Simulation summary

We ran optB86b-vdW on LuScSe$_{2}$ (R3m, No. 160) and found that its D(E) averaged from about 0.2 eV below to about 0.2 eV above E$_{F}$ is 0.381 states/eV per atom and its Fermi velocity averaged over the Fermi surface is 3.052 10⁵ m/s.